Task: estimate the r²SCAN result for B on Ga's site next to interstitial F in wurtzite GaN (space group P63mc) (charge 0, C1 but nearly Cs symmetry, local vibrational mode: the highest of 7, shared by the defect's B and F).
Answer: share of the mode's kinetic energy (on the defect's B) 0.67, share of the mode's kinetic energy (on the defect's F) 0.29 and angle of the motion from the c axis (for the defect's B) 72 degrees